A (11-20) surface slab of vanadium diboride (VB2) (roughly 8 angstroms thick) was studied in DFT-PBE, where its density of states within about 0.2 eV of the Fermi energy equals 0.357 states/eV per atom. Within DFT-PBE, orthorhombic ordered NiGe0.5Si0.5 in Pmn21, No. 31 is found to have a density of states within about 0.2 eV of the Fermi energy of 0.309 states/eV per atom. Within optB88-vdW, orthorhombic Ti2ZnSi(110) surface in Pmmm, No. 47 (9.0 Å slab) is found to have a density of states within about 0.2 eV of the Fermi energy of 1.078 states/eV per atom. Within DFT (LDA), FeSe in P4/nmm (remark: doubtful) is found to have a density of states within about 0.2 eV of the Fermi energy of 0.736 states/eV per atom and an average electron speed at the Fermi level of 2.484 10⁵ m/s. Within DFT-r2SCAN, LaRhGe3 in I4mm is found to have a density of states within about 0.2 eV of the Fermi energy of 0.312 states/eV per atom. The (110) surface of Heusler MnNi2Sn in Fm-3m (8.4 Å film) was studied in DFT-PBE, where its density of states within about 0.2 eV of the Fermi energy equals 0.637 states/eV per atom, its spin polarization P close to the Fermi level equals -29.32 % and its maximum spin magnetic moment on a single atom equals 3.777 μ_B. Within DFT (LDA), the (110) surface plane of cubic tantalum metal (Ta) in Im-3m, No. 229 (9.3 Å slab) is found to have a density of states within about 0.2 eV of the Fermi energy of 1.285 states/eV per atom. Within DFT-PBE, CrB-type zirconium monosilicide(010) surface (14.8 Å slab) is found to have a density of states within about 0.2 eV of the Fermi energy of 0.714 states/eV per atom. orthorhombic ScTaRu2Si2(100) surface in Pmn21, No. 31 (4.0 Å slab) was studied in DFT-PBE, where its density of states within about 0.2 eV of the Fermi energy equals 0.702 states/eV per atom. Within DFT-PBEsol, a (001) surface slab of cobalt (Co) (thickness of about 14 Å, with substitution of the outermost Co by Fe) is found to have a density of states within about 0.2 eV of the Fermi energy of 1.159 states/eV per atom, a spin polarization P close to the Fermi level of -67.54 % and a maximum spin magnetic moment on a single atom of 2.680 μ_B. monoclinic PdNb2S3Se3 in Cm, No. 8 was studied in rev-vdW-DF2, where its density of states within about 0.2 eV of the Fermi energy equals 0.192 states/eV per atom. Within DFT-PBEsol, orthorhombic PtNiSi2(100) surface in Pmn21, No. 31 (7.0 Å slab) is found to have a density of states within about 0.2 eV of the Fermi energy of 0.433 states/eV per atom.